Computed values

(Sc, Mo)-codoped t-HfO2 (P42/nmc) with dopants on 6.25% and 3.12% of cation sites, respectively, stress-free, Hf29Sc2MoO64 SQS supercell, one configuration by r2SCAN+rVV10 (remark: not checked against measurements) → ⟨ε∞⟩ 4.84
polar Pca2₁ phase of HfO2 with 12.5 cat.% Y and compensating vacancies on 3.12% of O sites, the Y filling adjacent cation planes perpendicular to b in turn, relaxed lattice, Hf28Y4O62 simulation cell by LDA (remark: not checked against measurements) → ⟨ε∞⟩ 5.01